Simulation summary

trigonal HgMn₃Se₃Te (No. 156) by HSE06 (remark: not the ground state) -> total magnetic moment per atom 1.9 μ_B/atom
KErPo2 (P63/mmc) by PBEsol -> total magnetic moment per atom 0.7 μ_B/atom
trigonal TiV₃C₂ (No. 156), on the lattice of TiTa3C2 by r²SCAN -> total magnetic moment per atom 0.2 μ_B/atom
CaFe2I6 (C2/m) by rVV10 -> total magnetic moment per atom 0.9 μ_B/atom
cubic Fr₂MnCl₆ (No. 225) by HISS -> total magnetic moment per atom 0.3 μ_B/atom
tetragonal Ti₃NbCu₂ (No. 123), on the lattice of Ti3NbPd2 by HSEsol (remark: doubtful: the cell isn't fully relaxed) -> total magnetic moment per atom 0.5 μ_B/atom
tetragonal manganese mononitride (No. 139) by PBEsol -> total magnetic moment per atom 0.0 μ_B/atom
Heusler MnPd₂In, +0.75% biaxial strain in the (001) plane by r2SCAN+SOC -> total magnetic moment per atom 1.1 μ_B/atom
tetragonal VCo₃Al₂ (No. 123), +1.2% uniaxial strain along [001] by PBEsol -> total magnetic moment per atom 0.4 μ_B/atom
rhombohedral nickel(III) fluoride (No. 167) by PBEsol+SOC -> total magnetic moment per atom 0.2 μ_B/atom
monoclinic Rb₄RuO₄ (No. 12) by PBEsol+SOC -> total magnetic moment per atom 0.2 μ_B/atom
trigonal VInSbF₆ (No. 143) by PBEsol -> total magnetic moment per atom 0.3 μ_B/atom